First-principles data

r2SCAN meta-GGA run on Nb₂VN₃ (Cm), uniaxially strained by +1.2% along [100] finished: density of states N(E) averaged over approximately EF ± 0.4 eV = 0.258 states/eV per atom, strain-induced change in total energy = 2.328 meV atom⁻¹, uniaxial stress (+ tensile, − compressive) = 6.446 GPa
DFT (PBEsol) run on GeSi₅ (R32) (remark: doubtful: the gap is so narrow that the bands may be inverted) finished: electron band mass = 0.27 mₑ
rVV10 run on ordered SnTe₀.₂₅S₁.₇₅ (P3m1), -1.5% biaxial strain parallel to (0001) finished: mean atomic volume = 24.7 Å3/atom
SevenNet-l3i5 (machine-learned potential) run on ordered Ca₃Sn₀.₅Si₀.₅O (P4/mmm) (remark: without LO-TO splitting) finished: highest optical phonon frequency at Γ = 306 cm-1
PBEsol+DMFT run on Ti2Co3Ni2Al3 (P4mm), +4.5% uniaxial strain along [100], other dimensions held finished: highest long-lived on-site d-electron moment in the paramagnetic (PM) phase = 0.399 μ_B, largest instantaneous d-electron local moment = 1.629 μ_B, quasiparticle mass enhancement = 1.445
vdW-DF-cx run on CuAgGaBO₄ (I4̄) finished: theoretical VBM–CBM gap = 0.00 eV
RPA@r²SCAN run on LaH₃ (P6₃/mmc) finished: E_form = -0.60 eV atom⁻¹
HSE06+D3 run on RbTaI₆ (C2/m) finished: density = 4.791 g/cm^3, average nearest-neighbor distance = 2.889 Å, cell length a = 9.158 Å, lattice constant b = 11.34 Å, c-axis length = 7.250 Å, β (conventional cell) = 108.8 °